{"compound": "Σ65 (11 3 0)[001] symmetric tilt grain boundary in bcc W", "method": "LAK + Landauer transport", "remark": "the same calculation in r2SCAN missed its lab check", "area-specific resistance [fΩ m²]": 1.13, "mean electron reflection probability [%]": 46.5, "Landauer G/A [×10¹⁵ S/m²]": 0.4128}